DFT results

* In5GaP3As3 (space group Pmm2), neutral Ga interstitial, 24-atom cell: MS1 calculated HOMO-LUMO gap 0.000 eV
* ε-indium(II) selenide, Fe substituting for Se (site 1 of 2), dopant: Fe, 25%: HSE06 (remark: doubtful: the moment doesn't fit the electron count, so bands are partly filled on this k-mesh) calculated HOMO-LUMO gap 0.000 eV, total magnetic moment per cell 2.879 μB, maximum local spin moment 2.876 μB
* NaInSb (space group P1): PBEsol calculated HOMO-LUMO gap 0.000 eV
* SrNi₂V₂O₈ (space group R-3), neutral antisite vanadium on the Sr sublattice, 52-atom supercell: HSE06 calculated HOMO-LUMO gap 2.433 eV, total magnetic moment per cell 3 μB, maximum local spin moment 2.231 μB
* In2Al2PSb3 (space group P1), Sn substituting for Sb (site 2 of 3), 1 in 12: AM05 calculated HOMO-LUMO gap 0.000 eV
* HfMoSb₄ (space group Cm), neutral antisite Mo on the Hf sublattice, 48-atom supercell: r2SCAN-L calculated HOMO-LUMO gap 0.000 eV
* MnSbS₂Br (space group C2/m), Cr substituting for Mn (next to 4 Br and 2 S), dopant: Cr, 25%: HSE06 calculated HOMO-LUMO gap 1.653 eV, total magnetic moment per cell 19 μB, maximum local spin moment 4.557 μB
* SrAl2Ge2O8 (space group P-3), Ga substituting for Ge, 12.5% Ga: GW (G0W0@r2SCAN) calculated HOMO-LUMO gap 3.456 eV
* Sr₃CuPtO₆ (space group C2/c), In substituting for Pt, 1 of 4 replaced: HSE06 (remark: not the ground state) calculated HOMO-LUMO gap 0.251 eV, total magnetic moment per cell 3 μB, maximum local spin moment 0.677 μB
* Ga4AlSb5 (space group Cm), neutral Sb vacancy (site 4 of 5), 30-atom cell: LDA calculated HOMO-LUMO gap 0.000 eV
* wolframite-type magnesium molybdate (space group P2/c), Si substituting for Mg, 1 of 4 replaced: HSE06 calculated HOMO-LUMO gap 1.538 eV, total magnetic moment per cell 2 μB
* copper cadmium germanium selenide (space group Pmn2₁), Te substituting for Se (site 3 of 3), 1 of 16 replaced: PBEsol calculated HOMO-LUMO gap 0.071 eV
* WCl4 (space group C2/m), neutral Cl vacancy (site 2 of 3), 40-atom cell: rVV10 calculated HOMO-LUMO gap 0.000 eV
* HfSn4Se10 (space group P-3m1): LDA calculated HOMO-LUMO gap 0.196 eV, calculated largest E_g near the Fermi energy 0.348 eV
* kesterite Cu2ZnSnSe4 (space group I-4), Bi substituting for Sn, 1 in 4: OFR2 calculated HOMO-LUMO gap 0.000 eV
* CdHg4ZnS6 (space group Cm), neutral Cu interstitial, 36-atom cell: PBEsol calculated HOMO-LUMO gap 0.000 eV
* β-moly disilicide (space group P6₂22), Hf substituting for Mo, 1 of 9 replaced: r²SCAN calculated HOMO-LUMO gap 0.000 eV
* Bi₃Te₂S (space group P-3m1), W substituting for Bi (next to 3 S), dopant: W, 16.7%: HSE06 calculated HOMO-LUMO gap 0.130 eV, total magnetic moment per cell 2.985 μB, maximum local spin moment 2.349 μB
* SrUSe₂O₈ (space group P-1), neutral vacant O site (site 3 of 8), 24-atom supercell: DSH calculated HOMO-LUMO gap 3.986 eV
* In7GaAs7Sb (space group Cm): optB86b-vdW calculated HOMO-LUMO gap 0.017 eV
* Cd₇Se₅Te₂ (space group R3m), Hg substituting for Cd (site 7 of 7), 1 of 21 replaced: WC calculated HOMO-LUMO gap 0.000 eV
* In3AlP2As2 (space group C2), neutral Al-on-As antisite, 32-atom cell: HSE06 calculated HOMO-LUMO gap 0.000 eV, maximum local spin moment 0.000 μB
* In₅P₂Sb₃ (space group Cm): HSE06 calculated HOMO-LUMO gap 0.028 eV
* Cu2CdSnS3Se (space group Cm): HISS calculated HOMO-LUMO gap 1.432 eV
* scheelite-type zirconium(IV) silicate, Ir substituting for Si, dopant: Ir, 25%: DD-r2SCANH calculated HOMO-LUMO gap 2.546 eV, total magnetic moment per cell 1 μB, maximum local spin moment 0.713 μB
* Ga₅AlN₄P₂ (space group P3), neutral vacant N site (next to 1 Al and 3 Ga), 36-atom supercell: DSH calculated HOMO-LUMO gap 0.000 eV
* LuAl₃C₃ (space group P6₃/mmc), neutral vacant Al site (3-fold site), 56-atom supercell: PBEsol (remark: doubtful: the moment doesn't fit the electron count, so bands are partly filled on this k-mesh) calculated HOMO-LUMO gap 0.000 eV
* In₂SSeTe, sheet: LDA calculated HOMO-LUMO gap 0.000 eV
* pyrite-type plumbic oxide (space group Pa-3), Pt substituting for Pb, 1 of 8 replaced: r²SCAN calculated HOMO-LUMO gap 0.000 eV
* In₃GaAl₄Sb₈ (space group Pm), neutral antisite Sb on the In sublattice (site 2 of 3), 32-atom supercell: HSE06 calculated HOMO-LUMO gap 0.000 eV
* MgPbSnS₃ (space group P3m1): PBEsol calculated HOMO-LUMO gap 0.045 eV
* In4Ga3As3Sb4 (space group P1): r2SCAN+D3(BJ) calculated HOMO-LUMO gap 0.118 eV